1. orthorhombic SrNiPt intermetallic in #74: DFT (PBEsol) density of states within about 0.2 eV of the Fermi level 0.800 states/eV per atom
2. trigonal Sn2PtS6 (tin platinum sulfide) in #164: HSE06 hybrid DFT computed band gap 1.39 eV